DFT results

Ti2PtCuGa2 (P-6m2) by DFT (r2SCAN) → ε2^inter(0.5 eV) 26, ε2^inter(0.75 eV) 24, ε2^inter(1 eV) 27, ε2^inter(1.25 eV) 26, ε2^inter(1.5 eV) 22, ε2^inter(2 eV) 21
CuZrP (P4/nmm, tetragonal) by DFT (r2SCAN) → unsigned quadrupole coupling constant (QCC) of Cu 2.02 MHz, highest Cu NQR frequency 1.01 MHz, EFG tensor eigenvalue Vzz for P 3.30 ×10²¹ V/m², ηQ(P) 0.00
RbGa3Se2O6F6 (P6_3mc, hexagonal) by DFT (r2SCAN) → G-modulus 25.7 GPa, tensile modulus 63.5 GPa, Poisson's ratio 0.23, ρ 4.20 g/cc, modulus of hydrostatic compression 33.6 GPa, elastic anisotropy index Aᵁ 2.3
U3Tl2CsSe8 (Cm, monoclinic) by r2SCAN+rVV10 → density of electronic states at εF 0.11 per eV per atom
VBa2N3 (Cmce, orthorhombic) by r2SCAN shifted to the HSE06 gap → calculated onset energy in excess of the band gap Eg 0.22 eV, direct absorption edge (α = 10 μm⁻¹) 2.90 eV, coefficient of direct absorption for 589 nm light 0.00 per μm, ideal solar cell efficiency η (thickness L = 0.5 μm, direct absorption) 9.3 %
Pd2Nb3 (I4/mmm, tetragonal) by DFT (r2SCAN) → unscreened free-carrier plasma energy ħω_p 5.83 eV, lowest principal unscreened plasma frequency 5.13 eV, lowest plasmon frequency 12.11 eV, −Re(ε)/Im(ε) at a wavelength of 633 nm 0.37, opaque-surface solar absorptance α_sol 33 %, VLT (10 nm film) 18 %
LaNaBr4 (P2/c, monoclinic) by r2SCAN+rVV10 shifted to the HSE06 gap → direct absorption edge (α = 1 μm⁻¹) 5.24 eV, calculated onset energy in excess of the band gap Eg 0.19 eV, direct absorption edge (α = 10 μm⁻¹) 5.51 eV, coefficient of direct absorption for 589 nm light 0.00 per μm, ideal solar cell efficiency η (thickness L = 0.5 μm, direct absorption) 0.0 %
Sn4ZnMg3Ba2 (P-4m2, tetragonal) by DFT (r2SCAN) → N_5d(EF) of Ba in states/(eV·Ba atom) 0.14, N_3d(EF) of Zn in states/(eV·Zn atom) 0.007, N_5s(EF) of Sn in states/(eV·Sn atom) 0.034, N_5p(EF) of Sn in states/(eV·Sn atom) 0.36
Na3IO4 (Pmn2_1, orthorhombic) by r2SCAN shifted to the HSE06 gap → direct absorption edge (α = 1 μm⁻¹) 3.23 eV, calculated onset energy in excess of the band gap Eg 0.01 eV, direct absorption edge (α = 10 μm⁻¹) 4.07 eV, coefficient of direct absorption for 589 nm light 0.00 per μm, ideal solar cell efficiency η (thickness L = 0.5 μm, direct absorption) 2.6 %
Eu2O2Te (I4/mmm, tetragonal) by DFT (r2SCAN) → heat of formation -2.69 eV per atom
RhZrMg (Pnma, orthorhombic) by DFT (r2SCAN) → unsigned quadrupole coupling constant (QCC) of Zr 7.54 MHz, highest Zr NQR frequency 2.22 MHz, EFG tensor eigenvalue Vzz for Rh 6.39 ×10²¹ V/m², ηQ(Rh) 0.63
Pt3Rh2Mn (C2/c, monoclinic) by DFT (r2SCAN) → average volume per atom 14.6 Å³/atom